a-SiO$_2$ with a surface OH coverage of 4.1 per nm², reaction OH* + ethanedithiol → C2H5S2* + H2O (ethanedithiol = 1,2-ethanedithiol), in-plane cell area 1.45 nm², pressure of the gas 10 Pa / transition-state theory on rev-vdW-DF2//r2SCAN+rVV10 (remark: this method missed its lab check on sticking probabilities; one patch of a glass that a learned potential made; the slab has a lower form) / Arrhenius E$_a$ of the reaction from the adsorbed state at 250 °C 1.60 eV / log10 of the rate constant from the adsorbed state in s⁻¹ at 250 °C -5.1 / log10 of the back-reaction rate constant in s⁻¹ at 250 °C 2.1 / base-10 logarithm of the reactive sticking coefficient, 250 °C -14.2
diffusion of the pair of substitutional Cu and a vacancy on Ti sites along the Σ5 (310)[001] symmetric tilt grain boundary in rock-salt TiN / RPBE (remark: not checked against measurements) / defect segregation energy with respect to bulk TiN (negative = bound) -1.55 eV
diamond cubic silicon in Fd$\bar{3}$m, substitutional Ge dopant next to a single vacancy, spin state with total moment 1 μB for defect charge +1 and 0 μB for defect charge 0 / DD-r2SCAN (remark: the spin is unsure) / mass-weighted atomic displacement between the relaxed +1 and 0 charge states 6.24 amu^½ Å / maximum atomic displacement between charge states +1 and 0 0.40 Å
monoclinic hafnium oxide in P2$_1$/c, Cr substituting for Hf, spin state with total moment 3 μB for defect charge -1 and 4 μB for defect charge -2 / DD-r2SCAN (remark: one vibration describes it poorly; from an extrapolated curve; such barriers missed their lab check, and real ones can be far lower) / classical electron capture barrier at charge -1 from the configuration coordinate diagram 0.01 eV
amorphous InGaZnO$_4$ quenched at 270 K/ps, Ga atom (bonded to 4 O at 1.80 to 1.91 Å) (the higher in coupling of 2 such), defect-free quenched configuration #1 / LAK on r2SCAN geometries (remark: such values missed their lab check; a learned potential made the glass) / ⁷¹Ga NMR quadrupolar coupling parameter C_Q 23.4 MHz
α-alumina, Gd substituting for Al, N$_{defect}$ = 1E+20 cm-3, zero defect charge / r2SCAN + T-matrix and Boltzmann transport (remark: this method missed its lab check) / avg. phonon-defect scattering rate (ΔIFC only, f = 2 THz) 0.77 ns⁻¹ / avg. phonon-defect scattering rate (ΔIFC only, f = 3 THz) 4.6 ns⁻¹ / avg. phonon-defect scattering rate (ΔIFC only, f = 4 THz) 20 ns⁻¹ / avg. phonon-defect scattering rate (ΔIFC only, f = 6 THz) 180 ns⁻¹ / avg. phonon-defect scattering rate (ΔIFC only, f = 8 THz) 170 ns⁻¹ / avg. phonon-defect scattering rate (ΔIFC only, f = 12 THz) 170 ns⁻¹
polar orthorhombic (Pca21) HfO2 with Sr on 3.12% of the cation sites and compensating vacancies on 1.56% of the O sites, (111) film at -1% biaxial strain, one quasi-random Hf31SrO63 cell, uniform polarization reversal with the polar and spacer layers swapping roles / r2SCAN+rVV10 / mean anion–cation relative displacement 0.552 Å / path-averaged effective charge of an anion -1.95 e
bare copper(111), MoCl5 adsorbed on a full inhibitor layer of butanethiol (bound by BuSH → C4H9S* + ½ H2; 6.1 per nm²), surface cell area 1.48 nm² / transition-state theory on optB88-vdW//r2SCAN+rVV10 (remark: not checked against measurements; the adsorbed precursor is ionized, so this holds only at about one per cell; with estimated vibrations) / Arrhenius E$_a$ for molecular desorption at 400 °C 1.11 eV / base-10 logarithm of the rate constant for desorption of the intact molecule in s⁻¹ at 250 °C 6.1 / base-10 logarithm of the rate constant for desorption of the intact molecule in s⁻¹ at 400 °C 8.5 / base-10 logarithm of the rate constant for desorption of the intact molecule in s⁻¹ at 550 °C 10.0
aqueous Si-Si bond oxidation reaction Si(SiH$_3$)F$_2$-SiH$_3$ + H$_2$O$_2$ (cluster model of silicon), microsolvated by 3 additional H2O, c(etchant) = 1 mol/L, oxidation in multiple steps / ωB97M-V/C-PCM//B3LYP-D4 (remark: this method missed its lab check) / Gibbs free energy barrier at 25 °C (largest rise from the reactants or any preceding minimum) 75.2 kJ/mol / log10 of the reaction rate per bond in 1/s from the Eyring equation at 25 °C with 1 M etchant -0.4
reaction of [Ge(OH)$_6$]²⁻ with H$_3$PO$_4$ in water to give [Ge(HPO$_4$)(OH)$_4$]²⁻ plus 2 H$_2$O, ligand, in any protonation state: phosphate / ωB97M-V/SMD//B3LYP-D4 with 12 explicit outer waters plus a DLPNO-CCSD(T) correction found without them (remark: not checked against measurements, and ωB97M-V/SMD's mean absolute error on binding constants is 1.8 log units) / decadic logarithm of K$_{eq}$ at 25 °C 12.9
Ir/InP(110) (single adatom, bare surface) / HSE06+D3(BJ)//r2SCAN+rVV10 (remark: the same calculation in r2SCAN+rVV10 missed its lab check on metal adatoms; the adatom is metastable, as it's lower once it enters or rearranges the surface; it lies within the top layers, so is no ordinary adatom) / E$_{ads}$ (vs. isolated atom, negative = bound) -4.846 eV
the gas-phase dissociative ionization e⁻ + ReO3H → ReO3 + H⁺ + 2 e⁻ / PBE0-D3(BJ)//ωB97X-D3(BJ) (remark: not checked against measurements) / thermodynamic threshold energy at 0 K 17.02 eV
ruthenium in P6$_3$/mmc, atomic F adsorbate on the (0001)-oriented surface, close-packed A step with fourfold microfacet, stepped (01$\bar{1}$9) without reconstruction (A and B steps alternate, average terrace width 10.5 Å), F* in a terrace-center hcp hollow, 3-fold coordinated by terrace Ru, 8.1 Å of step per F* / GGA-PBEsol / Δz above the unrelaxed top layer of the terrace 1.58 Å / minimum F-Ru distance 2.20 Å
reaction Zr(N(CH3)2)* + H* → Zr* + HN(CH3)2* on Si-terminated ZrSi2(021) (axes c < a < b) / r2SCAN+rVV10//rev-vdW-DF2 (remark: the same calculation in rev-vdW-DF2 missed its lab check) / barrier height from the separately adsorbed reactants 2.26 eV
Cl adsorbed on clean AlN(10$\bar{1}$0), coverage 8.6 nm⁻², reaction HCl(g) → Cl(surface) + 1/2 H2(g), 0.93 nm² supercell / r2SCAN+rVV10 (remark: not checked against measurements; a rebuilt layer, which a real surface needn't reach) / average ΔE of reaction over the coverage range from zero to the present coverage -0.71 eV
3C-SiC in F-43m, Cd on Si's site / r2SCAN meta-GGA (remark: the spin is unsure) / number of unpaired electrons (q = +1) 3 / number of unpaired electrons (q = 0) 2 / number of unpaired electrons (q = -1) 1 / number of unpaired electrons (q = -2) 0.0 / Cd local moment for q = 0 (PAW sphere) 0.14 μ_B / Cd local moment for q = -1 (PAW sphere) 0.07 μ_B